Calculated properties

r2SCAN, for the best-conducting or the mean polarisation run on cubic In6LaCa [Fm-3m, No. 225] finished: energy of the lowest plasmon for the best-conducting or the mean polarisation = 11.63 eV